PET-OMat-S (machine-learned potential) run on tetragonal YScN2 (#123) finished: bulk modulus = 170 GPa